Calculated properties

According to HSE06 on r2SCAN geometries, a Ga atom (bonded to 4 O at 1.80 to 1.87 Å) in amorphous indium gallium oxide with an atomic In:Ga ratio of 1:5 (defect-free quenched configuration #2) (remark: such values missed their lab check; a learned potential made the glass) has a quadrupole coupling C_Q of ⁷¹Ga of 18.4 MHz.
At the HSE06//r2SCAN+rVV10 level, the removal of one surface atom as SiF2(g) on Si(111), with one H on each top Si atom, after replacing 7.8 H per nm² by F (1.15 nm² cell) (remark: not checked against measurements; an upper bound) shows a removal energy (at the easiest site found, with any ligands taken from the surface) of 5.09 eV.
At the LAK on r2SCAN geometries level, an In atom (bonded to 5 O at 2.13 to 2.22 Å) in a-In–Ga–Zn–O with cation ratio In:Ga:Zn = 2:1:1 (defect-free quenched configuration #7) (remark: such values missed their lab check, which had only other elements; a learned potential made the glass) shows a quadrupole coupling C_Q of ¹¹⁵In of 267 MHz.
According to r2SCAN+rVV10, the reaction F(g) → F(surface) on surface formed by adsorbing 0.9 F per nm² on clean NiSi(010) (Miller indices in the Pnma cell whose shortest axis is b) (lateral cell area of 1.13 nm²) (remark: not checked against measurements; a rebuilt layer, which a real surface needn't reach; the starting surface has a lower form) has a mean reaction energy (from zero up to this coverage) of -5.57 eV.
According to r2SCAN + spin-orbit coupling + Boltzmann transport with a constant mean free path, CrB-type YGe in Cmcm, no. 63 (r²SCAN geometry, c < a < b setting) (remark: the same calculation in r2SCAN missed its lab check; a component's sign depends on the scattering that is assumed; so anisotropic that a polycrystal's value can lie far from the mean) has an ordinary weak-field Hall coefficient at 295 K (negative if electron-like) (field along a) of -0.183 ×10⁻¹⁰ m³/C, an ordinary weak-field Hall coefficient at 295 K (negative if electron-like) (field along b) of 2.07 ×10⁻¹⁰ m³/C, an ordinary weak-field Hall coefficient at 295 K (negative if electron-like) (field along c) of 5.61 ×10⁻¹⁰ m³/C and an ordinary weak-field Hall coefficient at 295 K (negative if electron-like) (averaged over directions) of 2.50 ×10⁻¹⁰ m³/C.
At the r2SCAN+rVV10 level, the reaction Zn-O + HF → Zn-F + H-O of one molecule with one Zn-O bond in a-InGaZnO4 (at one 2 Å bond picked for a low transition state, with the attacked Zn bonded to 4 O, and the leaving O to 1 Ga, 2 Zn and 1 In at angles of 111°, 120° and 122° to the bond, before the molecule comes) (remark: a learned potential made the glass) shows a Bader charge of the attacked Zn of 1.29 e and a Bader charge of the leaving O of -1.28 e.
At the PBEsol level, Al_Lu-V_Lu pair in LuAl3 in Pm-3m, no. 221 (remark: the same calculation in r2SCAN missed its lab check on diffusion in compounds; a lower path may exist) shows a migration barrier of 3.35 eV and an activation energy of diffusion, formation plus migration (stoichiometric crystal at 300 °C) of 6.25 eV.
At the scalar-relativistic ωB97M-V level, the Zn + W system (two neutral atoms in free space) (lowest-energy state found, zero impact parameter, as a function of c.m. collision energy) (remark: not checked against measurements; lacks spin-orbit coupling, which matters here) shows a distance of closest approach (at 1 eV) of 2.104 Å, a distance of closest approach (at 3 eV) of 1.925 Å, a distance of closest approach (at 10 eV) of 1.659 Å, a distance of closest approach (at 30 eV) of 1.384 Å and a distance of closest approach (at 100 eV) of 1.104 Å.